[r2SCAN+rVV10] W_2 supported on non-terminated Si(100) with a p(2×2) buckled-dimer structure, energetically best arrangement flat on the substrate (remark: may include a change of the surface itself): shortest W-W distance within the cluster = 2.33 Å, shortest distance to a surface Si atom = 2.53 Å, net Bader charge on the cluster = 0.87 e, net Hirshfeld spin moment on the cluster = 1.0 μB, adhesion energy against the free cluster frozen in this shape (positive if bound) = 8.61 eV
[r2SCAN+rVV10] W_3/h-BN monolayer, most stable three-dimensional or standing geometry: shortest W-W distance within the cluster = 2.22 Å, shortest distance to a surface N atom = 2.31 Å, net Bader charge on the cluster = 0.21 e, net Hirshfeld spin moment on the cluster = 0.0 μB, adhesion energy against the free cluster frozen in this shape (positive if bound) = 1.09 eV
[r2SCAN+rVV10] a 6-atom W cluster on bare α-Al2O3(0001), lowest flat-lying form (remark: the flat form isn't level): shortest W-W distance within the cluster = 2.33 Å, shortest distance to a surface O atom = 2.09 Å, net Bader charge on the cluster = 0.42 e, net Hirshfeld spin moment on the cluster = 3.2 μB, adhesion energy against the free cluster frozen in this shape (positive if bound) = 10.80 eV